Computed values

| Crystal | Symmetry | System | Theory | Remark | Result |
|---|---|---|---|---|---|
| MnGa | - | (110)-cut slab, ≈9-Å-thick layer, film plane {100} in the underlying cubic frame | DFT (LDA) | - | total magnetic moment per atom 1.14 Bohr magnetons per atom |
| SiGe | P-3m1, trigonal | - | DFT-PBE | - | atomic volume 22.1 Å3/atom |
| Ru2Cu3Al5 | C2/m | - | PET-MAD-S 1.6 (machine-learned potential) | - | atomic volume 13.0 Å3/atom |
| AlGaN2 | P3m1, trigonal | neutral aluminum on the gallium site (site 2 of 2), 32-site supercell | DFT-PBEsol | - | mean radial shift ⟨Δr⟩ of the defect's first neighbours (negative if inward) -0.042 angstrom; largest displacement magnitude among host-lattice atoms 0.052 angstrom |
| BN | F-43m, cubic | oxygen substitutional on nitrogen, 1 out of 27 | DFT-PBEsol | - | energy of substitution 2.09 eV |
| Ba3Sr | Fm-3m | - | DFT-PBEsol | - | mean density of states in a window of roughly ±0.4 eV centred on E_F 1.436 states/eV per atom; arithmetic mean of the Voigt and Reuss shear moduli 6.17 GPa; E_VRH 15.41 GPa; enthalpy of mixing ΔH_mix with respect to pure Im-3m strontium and Im-3m barium 3.231 meV atom⁻¹; Poisson's ratio (Voigt–Reuss–Hill average) 0.248 |
| Co2GeSi | P21 | (100) surface, 4.5 Å film | DFT-PBE | doubtful: it includes the strain energy of another functional's geometry | surface formation energy 1.34 J/m2 |
| TaMoN | P4/nmm, tetragonal | (100) face, film thickness 7.7 Å | DFT-PBE | - | mean density of states in a window of roughly ±0.2 eV centred on E_F 0.685 states/eV per atom |
| matlockite-type PbFBr | - | freestanding sheet, 1-layer-thick film | rev-vdW-DF2 | - | E_form -1.79 eV per atom |
| tetragonal LaC2 | I4/mmm | (110) surface, 14.0 Å film | DFT-PBE | - | surface formation energy 0.54 J/m2 |
| Sn2STe | Cm, monoclinic | (010) face, film thickness 4.3 Å | DFT-PBEsol | - | mean nearest-neighbor separation 2.699 angstrom; film thickness t from the outermost nuclear positions 2.080 angstrom; shortest interatomic distance d_min 2.610 angstrom |
| TiP-type ZrAs | - | phosphorus substitutional on arsenic (site 1 of 2), P doping level: 6.25% | DFT-PBE | - | mean density of states in a window of roughly ±0.4 eV centred on E_F 0.346 states/eV per atom |
| Cd2Mg3Zn5Te10 | Pm, monoclinic | - | DFT-PBEsol | - | average distance between Zn and its 4 nearest neighbours 2.655 angstrom; average distance between Mg and its 4 nearest neighbours 2.775 angstrom |
| WMoS4 | Cm | sheet, 1 layer | PET-OMAD-S (machine-learned potential) | doubtful: it includes the strain energy of another functional's geometry | E_form -0.93 eV per atom |
| Fe3Co4Ni5 | Pmm2, orthorhombic | - | MACE-MPA-0 (machine-learned potential) | - | E_form -0.04 eV per atom |
| Li4SiGeO6 | Cm | (010) surface, 4.7 Å film | rigid-ion Morse (force field) | - | surface formation energy 0.77 J/m2 |